Hf4ZrS10 in C2/m, As substituting for S (site 1 of 5), 10% As; r2SCAN+D3(BJ); lattice parameter along the a axis: 13.01 angstrom; b lattice parameter: 3.608 angstrom; cell length c: 14.19 angstrom; average bond length at the dopant site (3 nearest neighbors): 2.705 angstrom; lattice volume change on a per-atom basis: -0.505 %